DFT results

Calculations on (NH4)2FeF5·H2O (Pbcn) with r2SCAN+U+rVV10 yield a ΔE to next VB (same spin) of 0.00 eV.
Calculations on tetragonal Cl₅MnRbTl₂ (#140) with r2SCAN+U+rVV10 yield a ΔE to next VB (same spin) of 0.00 eV.
With r²SCAN, we obtain for tetragonal O₄PtRu (#109) a ΔE to next VB (same spin) of 0.19 eV.
Calculations on CaUTaO6 (P-31c) with r2SCAN+U yield a ΔE to next VB (same spin) of 0.00 eV and a splitting between the highest spin-up and highest spin-down valence states of 1.22 eV.
With r2SCAN+rVV10, we obtain for monoclinic C₈H₆Cl₂CuN₂ (#12) a ΔE to next VB (same spin) of 0.00 eV.
With r2SCAN+rVV10, we obtain for orthorhombic Pr₂Se₅U (#62) a ΔE to next VB (same spin) of 0.21 eV.
Calculations on monoclinic CoMn₂O₄Si (#8) with r2SCAN+U yield a ΔE to next VB (same spin) of 0.34 eV.
Calculations on monoclinic CuRbTe₃V (#11) with r2SCAN+rVV10 yield a ΔE to next VB (same spin) of 0.00 eV.